Crystal & Space group & Case & Functional & Remark & Result \\
\hline
amorphous In-Ga-Zn oxide (In:Ga:Zn = 2:1:3) & - & In atom (bonded to 6 O; 3.94 Å from the defect) at an O vacancy holding one H (charge -1; as H on metal; the missing O was bonded to 1 Ga and 3 Zn; nearest metals Ga at 1.8 Å, Zn at 1.9 Å, Zn at 2.5 Å, Zn at 2.9 Å and Zn at 3.3 Å) & r2SCAN meta-GGA & such values missed their lab check, which had only other elements; a learned potential made the glass; it may ionize in a larger cell; metals trap two of the electrons, and in HSE06 such forms are almost never as stable as charge +1 & ¹¹⁵In quadrupolar coupling constant C_Q -350 MHz; quadrupole asymmetry parameter η 0.20 \\
amorphous In-Ga oxide (In:Ga = 2:1) & - & O atom (bonded to 4 In; 3.98 Å from the defect) at an O vacancy holding one H (charge +1; as H on metal; the missing O was bonded to 3 In and 1 Ga; nearest metals In at 2.2 Å, In at 2.2 Å, In at 2.2 Å, Ga at 2.3 Å and Ga at 4.0 Å) & LAK on r2SCAN geometries & such values missed their lab check; a learned potential made the glass & ¹⁷O C_Q 1.55 MHz \\
Ir & #225 & randomly distributed substitutional Pt on Ir sites, concentration of 25.0 per 100 host sites & DFT (PBEsol) & - & crystal density 22.4 g/cc; volume dilatation referred to a perfect lattice of as many sites (uncertain by no less than 0.5 percentage points) 1.7 % \\
gaseous W(NH2)2F4 & - & - & ωB97X-D3(BJ) & - & μ_tot 5.47 D \\
wurtzite GaN & - & In–Li defect pair (In_Ga–Li_Ga), charge -1, spin 1/2, about Cs symmetry, nucleus: N with 4 Ga at 1.95 to 1.96 Å, 2.98 Å from the atom with the most spin, mean of 2 alike & HSE06 hybrid DFT & - & ¹⁴N isotropic hyperfine coupling constant 4.14 MHz; nitrogen-14 anisotropic hyperfine parameter (A∥ − a)/2 2.52 MHz; C_Q(¹⁴N) 0.22 MHz; η 0.42; Voronoi atomic spin population ρ 0.044 electrons; l = 0 projected spin population in the atom's PAW sphere 0.002 electrons \\
amorphous-phase ZrF₄ & - & reaction Zr* + 4 F* + Ga(NMe2)3(g) → Zr vacancy + ZrF3(NMe2)(g) + GaF(NMe2)2(g) at a top Zr atom (originally bonded to 6 F), lateral cell area of 1.39 nm² & r2SCAN+rVV10 & this method missed its lab check on which materials etch; one site of one small amorphous model & energy of the overall reaction per atom removed 3.37 eV \\
hydroxylated monoclinic HfO2(-111), with 2.3 terminal OH and 2.3 bridging OH per nm² & - & band of the antisymmetric C-H stretch of CH2 bonded to C and Si (mixed with the antisymmetric C-H stretch of CH2 bonded to two C; one mode per cell) at the reacting site after the step O-H* + Si(nPr)Cl3 → O-Si(nPr)Cl2* + HCl, 1.3 nm² cell & DFT (PBEsol) & not checked against measurements; the product may have lower forms & absolute IR intensity A per cell (E-field perpendicular to the surface) 0.4 km/mol \\
pre-reactive complex in the gas-phase reaction of SnCl₄ with CH₃C(O)OH forming Sn(CH₃C(O)O)Cl₃ and HCl & - & multiplicity = 1 & PW6B95-D3(BJ)//ωB97X-D3(BJ) & not checked against measurements & enthalpy relative to the separated reactants at 298 K -33.3 kJ mol⁻¹ \\